Relaxed structures from a DFT study of TiAl (P4/mmm); L10 structure, in biaxial tension in (100)

They can include metastable forms, forms that only their symmetry keeps from distorting, and reference structures, such as a clean host or a free molecule. Many lattices were held, and may come from another functional.

The crystal (TiAl), relaxed in r2SCAN with its biaxial tensile strain held at 0.8% and its other strains free:
{"group": "Cmmm", "cell": {"a": 3.944, "b": 4.007, "c": 4.095}, "sites": [["Al", "2c", 0, 0.5, 0.5], ["Ti", "2a", 0, 0, 0]]}

The crystal (TiAl), relaxed in r2SCAN with its biaxial tensile strain held at 2% and its other strains free:
{"group": "Cmmm", "cell": {"a": 3.892, "b": 4.055, "c": 4.143}, "sites": [["Al", "2c", 0, 0.5, 0.5], ["Ti", "2a", 0, 0, 0]]}

The crystal (TiAl), relaxed in r2SCAN with its biaxial tensile strain held at 4% and its other strains free:
{"group": "Cmmm", "cell": {"a": 3.802, "b": 4.134, "c": 4.225}, "sites": [["Al", "2c", 0, 0.5, 0.5], ["Ti", "2a", 0, 0, 0]]}

The crystal (TiAl), relaxed in r2SCAN with its biaxial tensile strain held at 6% and its other strains free:
{"group": "Cmmm", "cell": {"a": 3.713, "b": 4.214, "c": 4.306}, "sites": [["Al", "2c", 0, 0.5, 0.5], ["Ti", "2a", 0, 0, 0]]}

The crystal (TiAl), relaxed in r2SCAN with its biaxial tensile strain held at 8% and its other strains free:
{"group": "Cmmm", "cell": {"a": 3.619, "b": 4.293, "c": 4.387}, "sites": [["Al", "2c", 0, 0.5, 0.5], ["Ti", "2a", 0, 0, 0]]}

The crystal (TiAl), relaxed in r2SCAN with its biaxial tensile strain held at 9% and its other strains free:
{"group": "Cmmm", "cell": {"a": 3.564, "b": 4.333, "c": 4.428}, "sites": [["Al", "2c", 0, 0.5, 0.5], ["Ti", "2a", 0, 0, 0]]}

The crystal (TiAl), relaxed in r2SCAN with its biaxial tensile strain held at 12% and its other strains free:
{"group": "Cmmm", "cell": {"a": 3.314, "b": 4.452, "c": 4.549}, "sites": [["Al", "2c", 0, 0.5, 0.5], ["Ti", "2a", 0, 0, 0]]}

The crystal (TiAl), relaxed in r2SCAN with its biaxial tensile strain held at 11% and its other strains free:
{"group": "Cmmm", "cell": {"a": 3.433, "b": 4.413, "c": 4.509}, "sites": [["Al", "2c", 0, 0.5, 0.5], ["Ti", "2a", 0, 0, 0]]}

The crystal (TiAl), relaxed in r2SCAN with its biaxial tensile strain held at 10.5% and its other strains free:
{"group": "Cmmm", "cell": {"a": 3.473, "b": 4.393, "c": 4.489}, "sites": [["Al", "2c", 0, 0.5, 0.5], ["Ti", "2a", 0, 0, 0]]}

The crystal (TiAl), relaxed in r2SCAN with its biaxial tensile strain held at 10% and its other strains free:
{"group": "Cmmm", "cell": {"a": 3.506, "b": 4.373, "c": 4.468}, "sites": [["Al", "2c", 0, 0.5, 0.5], ["Ti", "2a", 0, 0, 0]]}

The crystal (TiAl), relaxed in PBEsol with its biaxial tensile strain held at 0.8% and its other strains free:
{"group": "Cmmm", "cell": {"a": 3.919, "b": 3.986, "c": 4.072}, "sites": [["Al", "2c", 0, 0.5, 0.5], ["Ti", "2a", 0, 0, 0]]}

The crystal (TiAl), relaxed in PBEsol with its biaxial tensile strain held at 2% and its other strains free:
{"group": "Cmmm", "cell": {"a": 3.86, "b": 4.034, "c": 4.121}, "sites": [["Al", "2c", 0, 0.5, 0.5], ["Ti", "2a", 0, 0, 0]]}

The crystal (TiAl), relaxed in PBEsol with its biaxial tensile strain held at 4% and its other strains free:
{"group": "Cmmm", "cell": {"a": 3.77, "b": 4.113, "c": 4.202}, "sites": [["Al", "2c", 0, 0.5, 0.5], ["Ti", "2a", 0, 0, 0]]}

The crystal (TiAl), relaxed in PBEsol with its biaxial tensile strain held at 6% and its other strains free:
{"group": "Cmmm", "cell": {"a": 3.681, "b": 4.192, "c": 4.282}, "sites": [["Al", "2c", 0, 0.5, 0.5], ["Ti", "2a", 0, 0, 0]]}

The crystal (TiAl), relaxed in PBEsol with its biaxial tensile strain held at 8% and its other strains free:
{"group": "Cmmm", "cell": {"a": 3.584, "b": 4.271, "c": 4.363}, "sites": [["Al", "2c", 0, 0.5, 0.5], ["Ti", "2a", 0, 0, 0]]}

The crystal (TiAl), relaxed in PBEsol with its biaxial tensile strain held at 10% and its other strains free:
{"group": "Cmmm", "cell": {"a": 3.471, "b": 4.35, "c": 4.444}, "sites": [["Al", "2c", 0, 0.5, 0.5], ["Ti", "2a", 0, 0, 0]]}

The crystal (TiAl), relaxed in PBEsol with its biaxial tensile strain held at 9% and its other strains free:
{"group": "Cmmm", "cell": {"a": 3.529, "b": 4.311, "c": 4.404}, "sites": [["Al", "2c", 0, 0.5, 0.5], ["Ti", "2a", 0, 0, 0]]}

The crystal (TiAl), relaxed in PBEsol with its biaxial tensile strain held at 12% and its other strains free:
{"group": "Cmmm", "cell": {"a": 3.299, "b": 4.429, "c": 4.525}, "sites": [["Al", "2c", 0, 0.5, 0.5], ["Ti", "2a", 0, 0, 0]]}

The crystal (TiAl), relaxed in PBEsol with its biaxial tensile strain held at 11% and its other strains free:
{"group": "Cmmm", "cell": {"a": 3.4, "b": 4.39, "c": 4.484}, "sites": [["Al", "2c", 0, 0.5, 0.5], ["Ti", "2a", 0, 0, 0]]}

The crystal (TiAl), relaxed in PBEsol with its biaxial tensile strain held at 10.5% and its other strains free:
{"group": "Cmmm", "cell": {"a": 3.438, "b": 4.37, "c": 4.464}, "sites": [["Al", "2c", 0, 0.5, 0.5], ["Ti", "2a", 0, 0, 0]]}

The crystal (TiAl), relaxed in PBEsol with its biaxial tensile strain held at 9.61% and its other strains free:
{"group": "Cmmm", "cell": {"a": 3.494, "b": 4.335, "c": 4.428}, "sites": [["Al", "2c", 0, 0.5, 0.5], ["Ti", "2a", 0, 0, 0]]}

The crystal (TiAl), relaxed in RPBE with its biaxial tensile strain held at 0.8% and its other strains free:
{"group": "Cmmm", "cell": {"a": 3.991, "b": 4.056, "c": 4.137}, "sites": [["Al", "2c", 0, 0.5, 0.5], ["Ti", "2a", 0, 0, 0]]}

The crystal (TiAl), relaxed in RPBE with its biaxial tensile strain held at 2% and its other strains free:
{"group": "Cmmm", "cell": {"a": 3.936, "b": 4.104, "c": 4.186}, "sites": [["Al", "2c", 0, 0.5, 0.5], ["Ti", "2a", 0, 0, 0]]}

The crystal (TiAl), relaxed in RPBE with its biaxial tensile strain held at 4% and its other strains free:
{"group": "Cmmm", "cell": {"a": 3.846, "b": 4.185, "c": 4.268}, "sites": [["Al", "2c", 0, 0.5, 0.5], ["Ti", "2a", 0, 0, 0]]}

The crystal (TiAl), relaxed in RPBE with its biaxial tensile strain held at 6% and its other strains free:
{"group": "Cmmm", "cell": {"a": 3.756, "b": 4.265, "c": 4.35}, "sites": [["Al", "2c", 0, 0.5, 0.5], ["Ti", "2a", 0, 0, 0]]}

The crystal (TiAl), relaxed in RPBE with its biaxial tensile strain held at 8% and its other strains free:
{"group": "Cmmm", "cell": {"a": 3.66, "b": 4.346, "c": 4.433}, "sites": [["Al", "2c", 0, 0.5, 0.5], ["Ti", "2a", 0, 0, 0]]}

The crystal (TiAl), relaxed in RPBE with its biaxial tensile strain held at 9% and its other strains free:
{"group": "Cmmm", "cell": {"a": 3.605, "b": 4.386, "c": 4.474}, "sites": [["Al", "2c", 0, 0.5, 0.5], ["Ti", "2a", 0, 0, 0]]}

The crystal (TiAl), relaxed in RPBE with its biaxial tensile strain held at 12% and its other strains free:
{"group": "Cmmm", "cell": {"a": 3.359, "b": 4.507, "c": 4.597}, "sites": [["Al", "2c", 0, 0.5, 0.5], ["Ti", "2a", 0, 0, 0]]}

The crystal (TiAl), relaxed in RPBE with its biaxial tensile strain held at 11% and its other strains free:
{"group": "Cmmm", "cell": {"a": 3.471, "b": 4.466, "c": 4.556}, "sites": [["Al", "2c", 0, 0.5, 0.5], ["Ti", "2a", 0, 0, 0]]}

The crystal (TiAl), relaxed in RPBE with its biaxial tensile strain held at 10.5% and its other strains free:
{"group": "Cmmm", "cell": {"a": 3.512, "b": 4.446, "c": 4.535}, "sites": [["Al", "2c", 0, 0.5, 0.5], ["Ti", "2a", 0, 0, 0]]}

The crystal (TiAl), relaxed in RPBE with its biaxial tensile strain held at 9.61% and its other strains free:
{"group": "Cmmm", "cell": {"a": 3.569, "b": 4.41, "c": 4.499}, "sites": [["Al", "2c", 0, 0.5, 0.5], ["Ti", "2a", 0, 0, 0]]}

The crystal (TiAl), relaxed in RPBE with its biaxial tensile strain held at 10% and its other strains free:
{"group": "Cmmm", "cell": {"a": 3.545, "b": 4.426, "c": 4.515}, "sites": [["Al", "2c", 0, 0.5, 0.5], ["Ti", "2a", 0, 0, 0]]}
